First-principles data

CaAlAsO (P63mc) by PET-MAD-S 1.6+D3(BJ) (machine-learned potential) => elastic constant C44 48.55 GPa, Poisson's ratio (Hill average) 0.240, longitudinal speed of sound in a polycrystal 6.234 km/s, transverse speed of sound in a polycrystal 3.647 km/s, elastic Debye temperature 458.0 K
ZnIn₂SnSb₄ (I4̄2m, No. 121) by DFT (LDA) => elastic constant C44 31.69 GPa, Poisson's ratio (Hill average) 0.284, longitudinal speed of sound in a polycrystal 3.718 km/s, transverse speed of sound in a polycrystal 2.042 km/s, elastic Debye temperature 213.7 K
HfPtCu₂ (P4/mmm, No. 123) by SevenNet-0 (machine-learned potential) => elastic constant C44 37.38 GPa, Poisson's ratio (Hill average) 0.369, longitudinal speed of sound in a polycrystal 3.964 km/s, transverse speed of sound in a polycrystal 1.804 km/s, elastic Debye temperature 242.3 K
MgHg₂Zn₄O₇ (R3m, No. 160) by MACE-MPA-0 (machine-learned potential) => elastic constant C44 19.63 GPa, Poisson's ratio (Hill average) 0.374, longitudinal speed of sound in a polycrystal 4.552 km/s, transverse speed of sound in a polycrystal 2.044 km/s, elastic Debye temperature 285.7 K
MgY₂GeO₆ (R3̄, No. 148) by PET-OMat-S (machine-learned potential) => elastic constant C44 57.96 GPa, Poisson's ratio (Hill average) 0.266, longitudinal speed of sound in a polycrystal 6.293 km/s, transverse speed of sound in a polycrystal 3.552 km/s, elastic Debye temperature 522.9 K
CuIn₂PSe₂ (I4̄m2, No. 119) by PET-OMAD-S (machine-learned potential) => elastic constant C44 33.25 GPa, Poisson's ratio (Hill average) 0.328, longitudinal speed of sound in a polycrystal 4.139 km/s, transverse speed of sound in a polycrystal 2.093 km/s, elastic Debye temperature 240.5 K
Hf₂VRu (P4/mmm, No. 123) by SevenNet-l3i5 (machine-learned potential) (remark: not the ground state) => elastic constant C44 32.05 GPa, Poisson's ratio (Hill average) 0.393, longitudinal speed of sound in a polycrystal 4.190 km/s, transverse speed of sound in a polycrystal 1.757 km/s, elastic Debye temperature 229.3 K
Fe3Cu4Ga (P4/mmm) by SevenNet-0 (machine-learned potential) => elastic constant C44 73.27 GPa, Poisson's ratio (Hill average) 0.343, longitudinal speed of sound in a polycrystal 5.139 km/s, transverse speed of sound in a polycrystal 2.514 km/s, elastic Debye temperature 367.6 K